DFT-r2SCAN gives SrCdSb₂ in P4/nmm, no. 129 a magnetic moment of 0.00 μB per atom.
DFT-r2SCAN gives Bi₂₄Ta₂O₄₁ in P222, no. 16 a shear modulus of 29 GPa and a Young's modulus of 73 GPa.
DFT-r2SCAN gives the (11-1) surface plane of Ba₂W₃O₁₀ in C2/m, no. 12 a surface energy of 0.81 J/m².
r2SCAN+rVV10 gives CaAg₆Ge₂ in P-3m1, no. 164 a magnetic moment of 0.00 μB per atom.
an optimally tuned hybrid with spin-orbit coupling gives ordered InAs₀.₂₅P₀.₇₅ in I-42m, no. 121 a computed band gap of 1.02 eV.
r2SCAN+rVV10 predicts that Sc₄SiTe₃ in P6₃/mmc, no. 194 has a bulk modulus of 72 GPa.
r2SCAN+rVV10, harmonic predicts that Sb₂Te₂S in R-3m, no. 166 (element: Sb) has a root-mean-square displacement of Sb along one axis at 298 K by r2SCAN of 0.124 Å.
r2SCAN+U ΔSCF, scaled to measurement predicts that Er3Al5O12 in Ia-3d has an estimated energy of Ce³⁺'s lowest 4f-5d absorption of 2.70 eV.
DFT-r2SCAN gives ZrSnO4 in P2/c a density of 6.20 g/cm³, an energy above competing phases of 40 meV/atom and a cohesive energy of 6.12 eV/atom.
DFT-r2SCAN predicts that Sr₂ZnUO₆ in P2₁/c, no. 14 has a volume of 13.8 Å³ per atom.
Boltzmann equation in r2SCAN gives HgCd₂O₃ in R-3m, no. 166 a share of the lattice thermal conductivity that is tunnelling between modes in r2SCAN at 300 K of 4.97 %, a ratio of the best direction's lattice thermal conductivity to the worst's at 300 K by the Boltzmann equation in r2SCAN of 1.36, a lattice thermal conductivity in its worst direction at 300 K by the Boltzmann equation in r2SCAN of 5.12 W/(m K), a mean width of the phonons, as a share of their frequency, in r2SCAN at 300 K of 4.4 % and a mean lattice thermal conductivity at 300 K by the Boltzmann equation in r2SCAN of 5.74 W/(m K).
DFT-r2SCAN gives the (010) surface plane of Pr₃AsSe₂ in Immm, no. 71 a work function of 2.71 eV.